Computed values

With r2SCAN+rVV10, we obtain for a surface O atom (bonded to 3 Hf, and to Zr of the adsorbate; 1.3 Å below the adsorbate-free surface's top heavy atom) beside reacted ZrCl4 (split into Cl3Zr (on Hf and O) and Cl (on Hf)) on surface-hydroxylated m-HfO2(-111) (2.3 OH_t and 2.3 OH_br per nm²) (surface coverage 0.76 nm⁻²) (remark: other products may be lower) a min. O-Hf bond distance of 2.24 angstrom, a largest bond length d(O–Hf) of 2.29 angstrom and a d(O–Zr_ads) of 2.16 angstrom.